Simulation summary

At the ωB97X-D3(BJ) level, gaseous InCl2(dmae)⁺ (doublet, rearranged, cation of: dichloro(2-dimethylaminoethoxo)indium) shows an In-Cl distance (min.) of 2.258 Å, an internuclear separation R(In–O) of 2.004 Å and an internuclear separation R(In–N) of 4.826 Å.
At the ωB97X-D3(BJ) level, gaseous InCl2(NEt2) (name: dichloro(diethylamido)indium) shows a center-to-ligand d_min(In–Cl) of 2.299 Å, a longest centre–ligand distance r_max(In–Cl) of 2.314 Å, an internuclear separation R(In–N) of 1.983 Å, a Cl-In-Cl bond angle of 113 degrees, a smallest angle subtended at indium by its chlorine and nitrogen neighbours of 115 degrees and a largest Cl–In–N bond angle of 132 degrees.
At the PBE0-D3(BJ) level, gaseous [InCl2I]2 shows a min. d(In-Cl) (central atom–ligand) of 2.304 Å, a largest In-Cl separation between central In and a ligand Cl of 2.513 Å, an In-I internuclear separation (center-ligand) of 2.620 Å, a partial charge on the central In from IAO population analysis of 0.78 e, a net Bader charge on the In center of 1.49 e and an internuclear distance between the central atoms of 3.621 Å.